DFT results

DD-r2SCANH with spin-orbit coupling predicts that tetragonal AgZn2GaS4 (I-42m) has a calculated band gap of 3.17 eV. HSE06, of the electrons alone, at long wavelengths gives monoclinic Mg2V2O7 (magnesium pyrovanadate) (C2/c) a birefringence of 0.064 and a refractive index of 1.772. Boltzmann equation in r2SCAN predicts that TlDy3Te2 (Immm) has a share of the lattice thermal conductivity that is tunnelling between modes at 300 K by the Boltzmann equation in r2SCAN of 1.38 % and a mean width of the phonons, as a share of their frequency, at 300 K by the Boltzmann equation in r2SCAN of 0.64 %. DFT (r2SCAN) gives rock-salt NaCl (Fm-3m) (carriers: electrons, per-atom: 0.05) a superconducting temperature with 0.05 electrons per atom in r2SCAN of 0.0 K, a superconducting temperature by anisotropic theory with 0.05 electrons per atom in r2SCAN of 0.0 K, an electron-phonon coupling λ with 0.05 electrons per atom in r2SCAN of 0.24 and a logarithmic mean energy of the phonons that couple with 0.05 electrons per atom in r2SCAN of 17.3 meV. AMSET without the carriers' screening of phonons (r2SCAN's bands fitted to HSE06's, with spin-orbit coupling) predicts that orthorhombic BaCu2Se2 (Pnma) has a share of polar phonons in the pure crystal's scattering of holes at 600 K of 99 %, a ratio of the best axis's peak power factor with holes at 600 K by AMSET to the worst axis's at that doping of 1.9, a peak power factor with holes at 600 K by AMSET along the best axis of 5.9 μW/(cm K²), a conductivity with 10¹⁹ holes per cm³ at 600 K by AMSET of 16 S/cm and a mobility with 10¹⁹ holes per cm³ at 600 K by AMSET of 10 cm²/(V s). r2SCAN+rVV10 predicts that the (21-30) surface of Na3Y3(BO3)4 (P63mc) (remark: perhaps lowered by a distortion) has a surface energy of 1.14 J/m2. optB86b-vdW predicts that LiGe2N3 (Cmc21) has a volume of 11.2 Å³/atom. r2SCAN+U, with HSE06's ε∞ gives monoclinic Y2W2O7 (C2/m) a static dielectric constant of 23.3. DFT (r2SCAN) predicts that rhombohedral Y6VO12 (R-3) has a volume of 13.2 Å³/atom. r2SCAN+U gives CaLaFeTaO6 (Pc) a largest atomic moment of 3.45 μB, a magnetisation of 0.00 T and a lead of parallel spins over the best other order of -5 meV per magnetic atom. DFT (r2SCAN) predicts that Ba3(BO3)As (P63/mmc) has a free path beyond which half of the heat is carried at 300 K by the Boltzmann equation in r2SCAN of 20.5 nm, a mean lattice thermal conductivity with one isotope of each element at 300 K by the Boltzmann equation in r2SCAN of 1.69 W/(m K) and a share of the heat-carrying phonons' scattering that is by four-phonon collisions at 300 K by the Boltzmann equation in r2SCAN of 10.8 %. r2SCAN0 gives SrGa4O7 (C2/c) (remark: without LO-TO splitting) a highest zone-center phonon of 864 cm-1.